Relaxed structures from a DFT study of Mn on Al's site at the Al core of the 90° Shockley partial in AlAs (F-43m)

They can include metastable forms and reference structures, such as a clean host or a free molecule. Learned potentials proposed many of the starting structures, and made any amorphous part.

The defect in the dipole's cell (Al287As288Mn, charge +3, net moment 5 μB), relaxed in r2SCAN:
576
Lattice="19.6482 -19.728 0.0167 22.0094 19.728 -0.0284 0 0 16.0645" pbc="T T T"
As 10.989 -10.29 0.019
As 17.98 -10.27 0.007
Al 20.303 -9.453 0.005
As 20.333 -6.988 0.009
As 27.228 -6.996 0.008
Al 8.613 -6.169 0.009
Al 22.655 -6.166 0.006
Al 29.535 -6.202 0.028
As 8.535 -3.701 0.004
As 22.775 -3.701 0.005
As 29.6 -3.738 0.021
Al 25.1 -2.867 -0.004
As 35.491 2.831 0.004
As 21.166 2.873 -0.001
As 14.382 3.085 -0.001
Al 23.51 3.71 -0.004
Al 16.697 3.792 0.022
As 30.651 6.102 0.037
As 16.754 6.224 0.018
As 23.626 6.167 0.001
Al 32.992 6.949 0.001
Al 12.174 7.045 -0.001
Al 19.06 7.019 0.009
Al 25.961 6.977 0.004
As 25.997 9.443 -0.001
As 12.163 9.469 0.004
As 19.073 9.467 0.01
Al 14.469 10.251 0.037
Al 21.376 10.291 -0.002
Al 28.325 10.256 0.008
As 28.301 12.727 -0.01
As 21.334 12.751 -0.01
Al 16.73 13.5 -0.001
Al 23.642 13.569 -0.016
Al 30.635 3.621 0.098
As 14.436 12.69 0.08
Al 31.92 -3.01 0.232
Al 13.983 0.712 0.169
As 32.48 -0.604 0.743
As 34.786 -0.611 1.743
Al 11.415 0.649 1.673
As 12.245 -3.638 1.926
As 28.832 -0.472 1.943
Al 24.327 0.425 1.934
Al 39.363 0.436 1.943
Al 6.519 3.761 1.945
As 22.055 19.313 1.934
As 17.009 -16.841 2
Al 19.323 -16.015 1.997
As 19.192 -13.558 2.007
As 26.088 -13.528 1.992
Al 14.485 -12.77 2.015
Al 21.501 -12.738 2.002
As 14.475 -10.283 2.011
As 21.457 -10.279 2.009
As 28.343 -10.258 2.007
Al 23.764 -9.457 2.006
Al 30.654 -9.493 2.022
Al 9.824 -9.442 2.031
Al 16.81 -9.449 2.014
As 30.642 -7.066 2.023
As 16.84 -6.969 2.017
As 23.786 -6.999 2.011
As 9.835 -6.947 2.017
Al 19.182 -6.161 2.014
Al 26.092 -6.182 2.011
Al 12.183 -6.127 1.981
As 5.042 -3.687 2.015
As 19.295 -3.691 2.014
As 26.182 -3.721 2.005
Al 35.153 -3.041 2.016
Al 14.649 -2.856 1.996
Al 21.645 -2.867 2.005
Al 28.49 -2.929 2.019
Al 7.365 -2.843 2.031
As 21.954 -0.412 1.982
Al 4.673 0.426 1.999
Al 17.414 0.439 2.028
As 4.268 2.867 1.984
As 17.742 2.881 2.023
As 24.674 2.871 1.993
As 11.001 3.013 1.963
Al 34.209 3.576 2.016
Al 20.063 3.711 2.016
Al 27.05 3.671 2.002
Al 13.277 3.858 2.023
As 27.133 6.139 2.008
As 34.157 6.071 1.999
As 20.173 6.167 2.016
As 13.307 6.275 2.022
Al 29.482 6.94 2.048
Al 8.721 7.039 1.967
Al 15.621 7.024 2.03
Al 22.487 6.999 2.011
As 29.509 9.426 2.018
As 15.621 9.459 2.04
As 22.522 9.461 2.008
Al 17.92 10.272 2.019
Al 24.841 10.281 2.005
As 17.877 12.723 2.016
As 24.814 12.748 1.995
Al 20.169 13.558 1.999
Al 27.134 13.571 1.998
As 20.055 16.017 1.98
Al 22.344 16.853 1.97
Al 32.935 -6.289 2.13
As 7.083 -0.371 2.052
As 15.053 -0.401 2.062
As 31.768 2.777 2.153
As 32.89 -3.856 2.271
Al 31.069 0.411 2.475
As 11.704 -0.426 3.844
As 38.151 -0.416 3.898
Al 27.673 0.413 3.897
Al 35.761 0.419 3.876
As 20.47 -16.853 4.009
Al 22.762 -16.017 4.007
As 15.691 -13.565 4.018
As 22.644 -13.566 4.014
Al 18.018 -12.739 4.015
Al 24.934 -12.736 4.012
As 10.993 -10.3 4.031
As 17.981 -10.272 4.019
As 24.89 -10.29 4.018
Al 20.305 -9.456 4.018
Al 27.186 -9.479 4.016
Al 13.318 -9.433 4.021
As 20.332 -6.991 4.02
As 27.18 -7.044 4.021
As 13.337 -6.941 4.013
Al 29.494 -6.324 4.029
Al 22.653 -6.17 4.018
Al 8.673 -6.077 4.027
Al 15.687 -6.131 4.029
As 29.482 -3.909 4.011
As 36.293 -3.76 4.045
As 22.762 -3.706 4.014
As 8.691 -3.552 4.02
As 15.775 -3.648 4.042
Al 3.803 -2.887 4.008
Al 11.136 -2.852 3.972
Al 18.161 -2.859 4.028
Al 25.084 -2.882 4.009
As 3.488 -0.429 3.966
As 25.359 -0.424 3.978
Al 1.154 0.424 3.969
Al 20.849 0.424 4.018
As 28.202 2.832 4.032
As 14.327 2.897 4.005
As 21.187 2.871 4.017
As 35.474 2.859 4.002
As 7.616 3.025 3.995
Al 16.638 3.717 4.034
Al 23.526 3.705 4.006
Al 37.82 3.701 3.977
Al 9.89 3.857 3.985
As 16.724 6.167 4.034
As 23.641 6.168 4.013
As 9.868 6.277 3.979
Al 32.993 6.937 4.015
Al 19.034 6.987 4.024
Al 25.973 6.987 4.013
Al 12.168 7.057 4.027
As 19.058 9.44 4.022
As 12.156 9.483 4.027
As 26.017 9.46 4.01
Al 21.362 10.273 4.015
Al 28.349 10.289 4.018
As 21.321 12.733 4.007
As 28.351 12.779 4.002
Al 16.73 13.513 4.032
Al 23.627 13.554 4
As 23.51 16.014 3.983
Al 18.893 16.857 3.978
As 18.472 -0.405 4.063
Al 14.025 0.455 4.121
Al 7.945 0.63 4.137
Al 30.62 3.615 4.149
As 30.647 6.095 4.079
Al 14.473 10.234 4.055
As 14.453 12.664 4.095
Al 31.694 -3.034 4.272
As 31.17 -0.618 4.807
Al 10.458 0.676 5.596
As 28.853 -0.618 5.779
As 34.818 -0.475 5.916
Al 39.325 0.424 5.923
As 22.038 19.317 5.948
As 16.985 -16.85 6.017
Al 19.306 -16.022 6.021
As 19.181 -13.564 6.028
As 26.079 -13.524 6.034
Al 14.522 -12.731 6.032
Al 21.493 -12.744 6.029
As 14.494 -10.257 6.03
As 21.448 -10.285 6.031
As 28.34 -10.251 6.027
Al 23.756 -9.467 6.031
Al 30.648 -9.473 6.05
Al 9.827 -9.443 6.038
Al 16.825 -9.44 6.029
As 16.854 -6.969 6.03
As 23.769 -7.011 6.032
As 9.837 -6.948 6.032
Al 19.192 -6.16 6.031
Al 26.077 -6.213 6.034
Al 12.178 -6.104 6.035
As 26.142 -3.762 6.027
As 5.011 -3.717 6.012
As 19.308 -3.696 6.032
As 12.233 -3.605 6.046
Al 28.453 -3.037 6.009
Al 7.328 -2.875 6.007
Al 21.653 -2.869 6.027
Al 35.131 -2.937 6.034
As 6.833 -0.439 6.017
As 21.962 -0.416 6.029
Al 4.521 0.424 5.998
Al 24.304 0.436 6.005
As 4.242 2.875 6.004
As 17.739 2.868 6.037
As 24.659 2.879 6.022
As 10.982 3.008 5.975
Al 20.06 3.701 6.025
Al 27.02 3.693 6.018
Al 34.289 3.688 6.046
Al 6.498 3.764 6.035
Al 13.293 3.776 6.02
As 13.295 6.213 6.02
As 20.17 6.16 6.028
As 27.125 6.155 6.027
As 34.206 6.151 6.021
Al 8.714 7.044 5.998
Al 15.604 7.001 6.042
Al 22.486 6.989 6.021
As 29.507 9.441 6.032
As 22.518 9.45 6.021
Al 17.916 10.252 6.031
Al 24.837 10.267 6.017
As 17.882 12.7 6.028
As 24.802 12.731 6.006
Al 27.12 13.547 6.005
Al 20.165 13.558 6.012
As 20.047 16.02 5.99
Al 22.335 16.855 5.986
As 30.64 -7.041 6.057
Al 32.944 -6.281 6.113
Al 14.637 -2.807 6.075
Al 17.332 0.43 6.09
Al 29.471 6.962 6.063
As 15.613 9.44 6.059
As 32.91 -3.844 6.197
As 14.935 -0.351 6.223
As 31.951 2.833 6.17
Al 32.599 0.456 6.482
As 10.183 -0.441 7.741
Al 27.914 0.418 7.914
Al 35.978 0.397 7.879
As 20.472 -16.855 8.031
Al 22.768 -16.023 8.042
As 15.693 -13.562 8.041
As 22.654 -13.566 8.039
Al 18.018 -12.735 8.04
Al 24.945 -12.721 8.049
As 17.98 -10.268 8.04
As 24.91 -10.269 8.043
Al 20.303 -9.451 8.04
Al 27.211 -9.451 8.043
Al 13.319 -9.436 8.042
As 20.332 -6.985 8.043
As 27.227 -6.998 8.044
As 13.349 -6.949 8.036
Al 8.607 -6.176 8.039
Al 22.654 -6.164 8.04
Al 15.7 -6.15 8.045
As 36.285 -3.785 8.023
As 8.521 -3.713 8.027
As 22.772 -3.698 8.038
Al 3.813 -2.884 8.025
Al 18.178 -2.871 8.049
Al 25.097 -2.866 8.029
Al 10.833 -2.837 7.956
As 3.502 -0.423 8.049
As 25.519 -0.418 7.954
As 38.29 -0.429 7.965
Al 1.142 0.419 8.014
Al 7.914 0.409 8.024
Al 20.84 0.424 8.034
As 35.492 2.83 8.037
As 7.648 2.87 7.998
As 21.177 2.87 8.038
As 28.234 2.854 8.004
As 14.403 3.01 8.038
Al 23.515 3.709 8.031
Al 37.82 3.705 8.012
Al 9.867 3.83 7.985
Al 16.689 3.773 8.041
As 16.754 6.21 8.047
As 23.629 6.166 8.034
As 9.858 6.253 7.998
Al 32.993 6.949 8.032
Al 12.162 7.034 8.018
Al 19.055 7.012 8.037
Al 25.962 6.975 8.037
As 25.996 9.439 8.03
As 12.157 9.461 8.026
As 19.069 9.461 8.041
Al 21.371 10.285 8.028
Al 28.324 10.251 8.04
As 21.326 12.744 8.021
As 28.296 12.72 8.019
Al 16.727 13.498 8.03
Al 23.632 13.56 8.014
As 23.516 16.022 7.996
Al 18.895 16.835 8.004
As 10.991 -10.29 8.05
Al 29.534 -6.201 8.059
As 15.809 -3.681 8.054
As 29.599 -3.737 8.052
As 18.493 -0.421 8.065
Al 30.635 3.621 8.129
As 30.652 6.102 8.068
Al 14.463 10.247 8.065
As 14.433 12.687 8.11
Al 31.92 -3.01 8.264
Al 13.9 0.628 8.312
As 32.482 -0.604 8.774
Al 11.567 0.655 9.433
As 34.787 -0.612 9.775
As 11.002 3.001 9.947
As 17.007 -16.844 10.039
Al 19.32 -16.015 10.042
As 19.191 -13.559 10.044
As 26.102 -13.567 10.044
Al 14.484 -12.771 10.049
Al 21.5 -12.738 10.045
As 14.476 -10.286 10.049
As 21.457 -10.279 10.045
As 28.346 -10.276 10.047
Al 23.764 -9.455 10.048
Al 30.652 -9.497 10.048
As 23.786 -6.996 10.046
As 9.836 -6.944 10.044
Al 26.093 -6.182 10.046
Al 12.166 -6.057 10.014
As 5.011 -3.708 10.037
As 26.183 -3.721 10.037
As 12.197 -3.537 9.961
Al 35.153 -3.042 10.049
Al 7.329 -2.875 10.048
Al 21.651 -2.866 10.045
Al 14.639 -2.84 10.048
As 28.831 -0.472 9.974
As 21.975 -0.413 10.03
Al 24.34 0.425 9.973
Al 39.358 0.434 9.99
As 4.285 2.864 10.029
As 24.679 2.871 10.029
Al 34.208 3.575 10.048
Al 6.563 3.71 10.023
Al 20.062 3.71 10.048
Al 27.053 3.672 10.036
Al 13.248 3.888 9.981
As 27.135 6.139 10.041
As 34.156 6.071 10.031
As 20.172 6.166 10.045
As 13.306 6.301 10.039
Al 8.732 7.015 10.026
Al 15.621 7.033 10.047
Al 22.486 6.996 10.042
As 29.511 9.426 10.049
As 22.518 9.456 10.038
Al 17.921 10.275 10.049
Al 24.835 10.273 10.036
As 17.877 12.725 10.048
As 24.802 12.738 10.025
Al 20.168 13.557 10.032
Al 27.12 13.554 10.025
As 20.053 16.016 10.014
Al 22.341 16.851 10.007
As 22.046 19.31 9.999
Al 16.811 -9.453 10.051
Al 9.827 -9.438 10.059
As 30.641 -7.069 10.052
As 16.845 -6.977 10.059
Al 19.185 -6.165 10.054
As 19.304 -3.697 10.063
Al 28.491 -2.93 10.051
As 7.027 -0.416 10.121
Al 4.649 0.419 10.062
Al 17.446 0.43 10.104
As 17.745 2.877 10.053
Al 29.484 6.941 10.079
As 15.622 9.466 10.068
Al 32.934 -6.291 10.16
As 15.119 -0.417 10.158
As 31.767 2.777 10.185
As 32.89 -3.857 10.302
Al 31.069 0.411 10.505
As 10.968 -0.247 11.781
As 38.144 -0.418 11.939
Al 27.68 0.413 11.932
Al 35.756 0.418 11.911
As 20.485 -16.852 12.047
Al 22.783 -16.025 12.049
Al 24.949 -12.75 12.049
Al 13.31 -9.42 12.047
As 13.325 -6.921 12.031
As 29.483 -3.912 12.043
As 22.77 -3.708 12.05
As 8.626 -3.617 12.037
Al 3.81 -2.89 12.046
Al 25.09 -2.881 12.043
Al 10.983 -2.74 11.972
As 3.512 -0.433 12.042
As 25.37 -0.424 12.016
Al 1.173 0.425 12.025
Al 8.334 0.493 12.017
Al 13.883 0.59 11.994
As 7.735 2.888 12.021
As 35.471 2.858 12.035
As 14.289 2.995 12.013
Al 16.629 3.741 12.035
Al 23.526 3.705 12.04
Al 37.816 3.698 12.012
Al 9.981 3.781 12.023
As 9.896 6.22 12.025
As 23.638 6.166 12.045
Al 32.992 6.939 12.047
Al 19.037 6.994 12.049
Al 25.97 6.983 12.046
Al 12.169 7.07 12.048
As 26.01 9.452 12.042
Al 21.364 10.276 12.047
Al 28.339 10.276 12.049
As 21.324 12.736 12.039
As 28.331 12.759 12.031
Al 23.63 13.555 12.033
As 23.515 16.015 12.017
Al 18.894 16.857 12.013
As 15.689 -13.568 12.051
As 22.653 -13.572 12.051
Al 18.016 -12.742 12.05
As 10.99 -10.297 12.063
As 17.982 -10.277 12.054
As 24.897 -10.3 12.052
Al 20.304 -9.459 12.053
Al 27.192 -9.486 12.052
As 20.336 -6.996 12.055
As 27.183 -7.05 12.054
Al 29.497 -6.328 12.061
Al 22.655 -6.169 12.053
Al 8.65 -6.112 12.051
Al 15.683 -6.137 12.066
As 36.294 -3.759 12.078
As 15.766 -3.658 12.083
Al 18.156 -2.865 12.07
As 18.503 -0.413 12.122
Al 20.874 0.425 12.068
As 28.204 2.833 12.066
As 21.186 2.873 12.052
As 30.646 6.096 12.112
As 16.724 6.187 12.056
As 19.061 9.446 12.053
As 12.156 9.493 12.055
Al 14.475 10.238 12.084
As 14.453 12.667 12.126
Al 16.731 13.515 12.065
Al 30.621 3.616 12.181
Al 31.695 -3.036 12.304
As 31.172 -0.62 12.837
As 28.858 -0.619 13.812
As 34.813 -0.477 13.949
As 16.988 -16.85 14.049
Al 12.156 -6.086 14.043
As 5.032 -3.702 14.049
As 12.156 -3.575 14.027
Al 28.456 -3.038 14.041
Al 7.352 -2.864 14.038
As 7.082 -0.4 13.974
Al 4.691 0.423 14.003
Al 24.316 0.436 14.043
Al 39.327 0.425 13.958
As 4.302 2.866 14.027
As 11.055 2.909 14.033
Al 6.579 3.712 14.025
Al 13.247 3.875 14.042
Al 8.74 7.023 14.025
As 24.809 12.739 14.04
Al 20.172 13.564 14.045
Al 27.129 13.557 14.038
As 20.055 16.026 14.024
Al 22.345 16.858 14.022
As 22.041 19.316 13.986
Al 19.309 -16.024 14.051
As 19.182 -13.566 14.06
As 26.111 -13.563 14.05
Al 14.519 -12.731 14.06
Al 21.494 -12.746 14.057
As 14.491 -10.257 14.051
As 21.45 -10.288 14.062
As 28.35 -10.267 14.059
Al 23.757 -9.467 14.057
Al 30.652 -9.476 14.084
Al 9.824 -9.446 14.072
Al 16.824 -9.445 14.06
As 9.826 -6.953 14.062
As 16.856 -6.976 14.06
As 23.772 -7.012 14.062
As 30.641 -7.044 14.091
Al 32.945 -6.282 14.146
Al 19.194 -6.167 14.063
Al 26.079 -6.213 14.063
As 26.146 -3.762 14.06
As 19.313 -3.704 14.062
Al 21.658 -2.872 14.06
Al 35.13 -2.938 14.067
Al 14.556 -2.843 14.079
As 21.978 -0.42 14.071
As 14.757 -0.337 14.124
Mn 11.836 0.505 14.134
Al 17.308 0.48 14.074
As 17.71 2.902 14.056
As 24.66 2.88 14.056
Al 20.054 3.71 14.052
Al 27.021 3.694 14.052
Al 34.286 3.689 14.079
As 20.166 6.167 14.059
As 27.124 6.155 14.061
As 34.204 6.151 14.053
As 13.319 6.289 14.052
Al 15.628 7.032 14.071
Al 22.486 6.993 14.053
Al 29.47 6.961 14.097
As 29.503 9.439 14.065
As 15.625 9.465 14.092
As 22.52 9.455 14.053
Al 17.927 10.266 14.063
Al 24.839 10.272 14.05
As 17.889 12.711 14.061
As 32.909 -3.845 14.23
As 31.949 2.832 14.203
Al 32.596 0.455 14.515
As 10.384 -0.475 15.914
Al 27.918 0.417 15.948
Al 35.974 0.398 15.91
Al 22.785 -16.027 16.048
Al 24.95 -12.723 16.045
As 13.344 -6.954 16.037
As 15.791 -3.669 16.048
Al 10.869 -2.886 16.05
As 3.574 -0.41 16.031
As 25.525 -0.42 15.99
As 38.285 -0.429 15.993
Al 1.187 0.422 16.023
Al 20.819 0.428 16.046
Al 8.073 0.462 16.027
As 7.702 2.897 16.041
As 28.234 2.853 16.037
Al 37.819 3.706 16.041
Al 9.944 3.816 15.984
As 9.881 6.243 16.036
As 23.535 16.033 16.031
Al 18.896 16.836 16.036
As 20.487 -16.854 16.052
As 15.691 -13.56 16.07
As 22.661 -13.569 16.059
Al 18.017 -12.735 16.069
As 24.912 -10.271 16.061
Al 13.318 -9.44 16.061
Al 27.212 -9.447 16.063
Al 15.692 -6.149 16.061
As 36.286 -3.783 16.056
Al 3.838 -2.873 16.06
Al 18.166 -2.873 16.06
As 18.445 -0.414 16.052
